Calculated properties

Ge3Si (P-4m2), pressurized to 4 GPa by r²SCAN → computed minimum direct energy gap 0.837 eV
YAgF4 (P4/mmm), on the lattice of LaAgF4 by HSE → computed minimum direct energy gap 4.735 eV, median of the energy distribution of optical transitions 13.09 eV
PbTl2Se2O8 (R-3m) by TM → computed minimum direct energy gap 3.743 eV
Bi2SSe2 (C2/m) by HSE06+D3(BJ) → computed minimum direct energy gap 1.463 eV
ScInGa2N4 (C2/m) by HISS → computed minimum direct energy gap 3.892 eV
B3Al4P3As4 (R3m) by HSE → computed minimum direct energy gap 1.400 eV
rock-salt GaN (Fm-3m) by HSE → computed minimum direct energy gap 4.101 eV; vs experiment: GaN (wurtzite, P63mc): band gap 3.4 eV (at Γ)
Ca2AsPS6 (R3), under biaxial strain of -1% in the (0001) plane by HSE06+D3 → computed minimum direct energy gap 3.569 eV, ΔE vs. the undeformed cell 1.502 meV per atom, mean in-plane stress σ∥ (positive = tensile) -0.869 GPa
Ti2Pt2PbSi (P-4m2) by GGA-PBEsol → computed minimum direct energy gap 0.832 eV
SrSiF (R-3m) by HISS → computed minimum direct energy gap 2.030 eV
Cs2Se (Fm-3m), lattice parameters set to Cs2S values by AM05 → computed minimum direct energy gap 2.736 eV
ScAg2InO4 (P-3m1) by DSH → computed minimum direct energy gap 3.926 eV
Mg2CdSn2Te5 (R3m), lattice parameters set to Mg2CdZn2Te5 values by HSE → computed minimum direct energy gap 1.029 eV
NaCuF2 (R-3m) by GW (G0W0 from HSE06) → computed minimum direct energy gap 5.987 eV
CdSnF6 (P312) by DD-RSH-CAM → computed minimum direct energy gap 10.60 eV
Zn5CdTe6 (P31m) by M05-2X → computed minimum direct energy gap 4.681 eV